DFT results

* InBNAs (space group #187): PBE+D3(BJ) cell volume per atom 18.3 Å3/atom